Simulation summary

r2SCAN on HSE06 geometries gives Li on Ga's site next to S on N's site in wurtzite GaN [P63mc] (charge +1, spin 1, about Cs symmetry, nucleus: Ga with 3 N at 1.91 to 1.93 Å and 1 S at 2.29 Å, 4.87 Å from the atom with the most spin) (remark: the isotropic part lacks core polarization; in a test radical the isotropic part was over 25% off the all-electron value) a Fermi contact term for ⁶⁹Ga of -7.57 MHz and a b(⁶⁹Ga) (axial hf term, A∥ = a + 2b) of 1.14 MHz. HSE06 hybrid DFT gives a calcium–hafnium defect pair (Ca_{Ga}–Hf_{Ga}) in β-Ga2O3 (charge +1, spin 1/2, on the Ga site with 6 O at a mean 2.00 Å and the Ga site with 6 O at a mean 2.00 Å, about C1 symmetry, nucleus: Ga with 6 O at 1.93 to 2.07 Å, 2.07 Å from the atom with the most spin) (remark: the isotropic part lacks core polarization) a Fermi contact term for ⁶⁹Ga of -43.9 MHz and a b(⁶⁹Ga) (axial hf term, A∥ = a + 2b) of -0.61 MHz.